Ca2IrZnO6 in R3, no. 146 | MACE-MPA-0 (machine-learned potential) | shear modulus (VRH average): 32.74 GPa | Young's modulus (Voigt–Reuss–Hill average): 88.84 GPa | second-order elastic constant C11: 199.0 GPa | second-order elastic constant C12: 119.3 GPa | second-order elastic constant C13: 74.04 GPa | second-order elastic constant C33: 97.51 GPa
Hf4GaS8 in F-43m | HSE | E_form: -1.52 eV/atom
La3Li2Sn2 in Immm, no. 71, -1.2% biaxial strain in the (001) plane | r²SCAN | lattice parameter along the a axis: 4.586 Å | cell parameter along the b axis: 4.689 Å | lattice constant c: 19.09 Å | volumetric mass density: 5.404 g/cm^3 | avg. NN distance rNN: 2.939 Å | minimum distance from Sn to its nearest neighbors: 2.717 Å
PdNi2Cu2In in P3m1, no. 156 | r²SCAN | electronic density of states near the Fermi level (within about 0.2 eV): 0.565 states/eV per atom
TaCo2Al5 in I4/mmm, no. 139 | r2SCAN+rVV10 | electronic density of states near the Fermi level (within about 0.2 eV): 0.155 states/eV per atom
plutonium(III) oxysulfide in P-3m1, no. 164, +1.6% uniaxial strain along [0001] | MACE-MPA-0 (machine-learned potential) (remark: without LO-TO splitting) | highest phonon wavenumber at q = 0 (without LO–TO splitting): 345 1/cm
stibnite antimony(III) sulfide, +0.75% biaxial strain in the (100) plane | rev-vdW-DF2 | effective mass of electrons: 0.45 m₀
Hf3SSeTe4 in P3m1, no. 156, at 8 GPa | HSE06+D3(BJ) | computed band gap Eg: 0.00 eV
Ag3Mn3VS8 in R-3m, on the lattice of Ag3Mn3VSe8 | HLE17 | electronic density of states near the Fermi level (within about 0.4 eV): 0.429 states/eV per atom | degree of spin polarisation around EF: 98.34 % | maximum local spin moment: 4.195 μB
TaNi3AlGa in P4mm | MS-PBEl | E_form: -0.44 eV/atom
SnZrSe2Te2 in Cm, no. 8, -1.2% biaxial strain in the (100) plane | HSE06+D3(BJ) | computed band gap Eg: 0.00 eV
SnS2 in R-3m, +1% biaxial strain in the (10-10) plane | rev-vdW-DF2 | strain energy: 0.950 meV/atom | avg. in-plane stress (+ = tension): 0.746 GPa